First-principles data

Formula, Symmetry, Case, Theory, Remark, Result, experiment
PdHg, P213, -, r²SCAN, -, lattice constant a 5.253 Å; mass density 14.07 g/cc; ⟨dNN⟩ 2.791 Å; shortest nearest-neighbor distance 2.791 Å, "a = 5.22 Å (FeSi type (B20)); PdHg (potarite, P4/mmm): density 15.03 g/cm³ (calculated from X-ray cell)"
MgHf2Ir3, P4/mmm, "(101) surface, 6.0 Å film", r2SCAN+SOC, doubtful: it includes the strain energy of another functional's geometry, specific surface energy 2.42 J m⁻², -
Ru4NiPt3Al8, I4/mmm, -, GGA-PBEsol, -, E_form -0.88 eV per atom, -
Hf2IrSi2, P4/mbm, -, r2SCAN+SOC, -, density of electronic states g(E) within roughly 0.2 eV on either side of the Fermi level 0.384 states/eV per atom, -
(100) Zr₂Ni₂Sn surface, "P4₂/mnm, tetragonal", film 3.5 angstroms in thickness, HSEsol, -, density of electronic states g(E) within roughly 0.2 eV on either side of the Fermi level 0.815 states/eV per atom, -
(100) YSc₂N₃ surface, "P4/nmm, tetragonal", film 9.8 angstroms in thickness, r²SCAN, -, theoretical smallest direct gap 0.942 eV, -
Hf₃Rh₂In₃, "P31m, trigonal", "Sn substituting for In, 1 in every 18 substituted", r2SCAN+SOC, -, density of electronic states g(E) within roughly 0.4 eV on either side of the Fermi level 0.407 states/eV per atom, -
Ta₄V₂C₃, "P3m1, trigonal", "neutral C monovacancy (site 2 of 3), 36-atom supercell, referenced to the pure elements", HSE, doubtful: it includes the strain energy of another functional's geometry, E_f 3.36 eV, -